An O atom (bonded to 4 In; 3.42 Å from the defect) at an O vacancy holding two H (charge +2; as one H on metal and a hydroxyl; the missing O was bonded to 2 In and 2 Zn; nearest metals In at 1.9 Å, In at 2.1 Å, Zn at 2.4 Å, Zn at 3.1 Å and Ga at 3.6 Å) in amorphous InGaZnO4 of low density (5.53 g/cm³) was studied in HSE06 on r2SCAN geometries (remark: such values missed their lab check; a learned potential made the glass), where its quadrupole coupling C_Q of ¹⁷O equals 1.77 MHz. An O atom (bonded to 1 In and 3 Zn; to 4 Zn without the defect; 3.71 Å from the defect) at an O vacancy holding one H (charge -1; as H on metal; the missing O was bonded to 1 In and 3 Zn; nearest metals Zn at 1.5 Å, Zn at 1.8 Å, In at 2.0 Å, Zn at 2.5 Å and Zn at 3.1 Å) in non-crystalline In-Zn oxide of metal composition In:Zn = 1:3 was studied in r2SCAN (remark: such values missed their lab check; a learned potential made the glass; it may ionize in a larger cell; metals trap two of the electrons, and in HSE06 such forms are almost never as stable as charge +1), where its quadrupole coupling C_Q of ¹⁷O equals 3.33 MHz and its field-gradient asymmetry η equals 0.31. Within HSE06 on r2SCAN geometries, an O atom (bonded to 1 In, 2 Ga and 1 Zn at 1.96 to 2.19 Å) in amorphous In-Ga-Zn oxide (In:Ga:Zn = 1:3:2) (defect-free, quenched sample 5) (remark: such values missed their lab check; a learned potential made the glass) is found to have a quadrupole coupling C_Q of ¹⁷O of -1.63 MHz. An O atom (bonded to 1 In, 2 Ga and 1 Zn; to 1 In and 2 Ga without the defect; 3.50 Å from the defect) at interstitial H (charge +1; as a hydroxyl; nearest metals Zn at 2.5 Å, Zn at 2.5 Å, In at 2.5 Å, Ga at 2.8 Å and Ga at 2.8 Å) in amorphous In-Ga-Zn-O (In:Ga:Zn = 4:2:3) was studied in r2SCAN (remark: such values missed their lab check; a learned potential made the glass), where its quadrupole coupling C_Q of ¹⁷O equals 3.33 MHz and its field-gradient asymmetry η equals 0.35. An O atom (bonded to 1 Ga and 2 Zn at 1.84 to 1.92 Å) in amorphous In-Ga-Zn-O (In:Ga:Zn = 2:1:2) (pristine, quenched model 4) was studied in r2SCAN with semicore states (remark: such values missed their lab check; a learned potential made the glass), where its quadrupole coupling C_Q of ¹⁷O equals 5.17 MHz. An O atom (bonded to 1 In and 2 Ga; 3.55 Å from the defect) at an O vacancy holding two H (charge +2; as one H on metal and a hydroxyl; the missing O was bonded to 4 Ga; nearest metals Ga at 1.8 Å, Ga at 2.0 Å, Ga at 2.2 Å, Ga at 2.2 Å and Ga at 3.3 Å) in non-crystalline In-Ga oxide of metal composition In:Ga = 1:2 was studied in HSE06 on r2SCAN geometries (remark: such values missed their lab check; a learned potential made the glass), where its quadrupole coupling C_Q of ¹⁷O equals 5.18 MHz. An O atom (bonded to 2 In and 1 Zn; to 2 In and 2 Zn without the defect; 3.53 Å from the defect) at an O vacancy (charge +2; the missing O was bonded to 1 Ga and 2 Zn; nearest metals Zn at 2.4 Å, Zn at 2.5 Å, Ga at 2.7 Å, In at 2.9 Å and Ga at 3.4 Å) in amorphous In-Ga-Zn-O (In:Ga:Zn = 5:1:3) was studied in LAK on r2SCAN geometries (remark: such values missed their lab check; a learned potential made the glass), where its quadrupole coupling C_Q of ¹⁷O equals 3.64 MHz. Within LAK on r2SCAN geometries, an O atom (bonded to 2 Ga and 1 Zn; 2.68 Å from the defect) at an O vacancy (charge +2; the missing O was bonded to 3 Ga; nearest metals Ga at 2.4 Å, Ga at 2.5 Å, Ga at 2.6 Å, Ga at 2.8 Å and Zn at 3.0 Å) in non-crystalline Ga-Zn oxide of metal composition Ga:Zn = 2:1 (remark: such values missed their lab check; a learned potential made the glass; includes a lasting rearrangement of the glass) is found to have a quadrupole coupling C_Q of ¹⁷O of 5.32 MHz. An O atom (bonded to 1 In and 2 Zn; 2.44 Å from the defect) at an O vacancy holding two H (charge 0; as two H on metals; the missing O was bonded to 1 In and 3 Zn; nearest metals Zn at 1.8 Å, In at 2.1 Å, Zn at 2.1 Å, Zn at 2.6 Å and Zn at 3.5 Å) in amorphous In-Ga-Zn oxide (In:Ga:Zn = 1:1:2) was studied in r2SCAN (remark: such values missed their lab check; a learned potential made the glass), where its quadrupole coupling C_Q of ¹⁷O equals 4.47 MHz and its field-gradient asymmetry η equals 0.74. Within HSE06 on r2SCAN geometries, an O atom (bonded to 1 In, 1 Ga and 1 Zn; 3.23 Å from the defect) at an O vacancy (charge +2; the missing O was bonded to 4 Zn; nearest metals Zn at 2.2 Å, Zn at 2.3 Å, Zn at 2.5 Å, Zn at 2.6 Å and Zn at 2.7 Å) in amorphous In-Ga-Zn-O (In:Ga:Zn = 1:3:6) (remark: such values missed their lab check; a learned potential made the glass) is found to have a quadrupole coupling C_Q of ¹⁷O of 4.45 MHz. An O atom (bonded to 2 In and 1 Ga; to 3 In and 1 Ga without the defect; 2.41 Å from the defect) at an O vacancy (charge +2; the missing O was bonded to 4 In; nearest metals In at 2.4 Å, Ga at 2.4 Å, In at 2.6 Å, In at 2.7 Å and In at 2.7 Å) in amorphous In-Ga-Zn oxide (In:Ga:Zn = 3:1:1) was studied in LAK on r2SCAN geometries (remark: such values missed their lab check; a learned potential made the glass; the structure isn't a minimum in HSE06), where its quadrupole coupling C_Q of ¹⁷O equals 1.15 MHz. Within HSE06 on r2SCAN geometries, an O atom (bonded to 3 Ga; 3.52 Å from the defect) at an O vacancy (charge +2; the missing O was bonded to 3 Ga; nearest metals Ga at 2.3 Å, Ga at 2.4 Å, Ga at 2.7 Å, Ga at 3.0 Å and Ga at 3.3 Å) in amorphous-phase Ga2O3 (remark: such values missed their lab check; a learned potential made the glass) is found to have a quadrupole coupling C_Q of ¹⁷O of 5.02 MHz.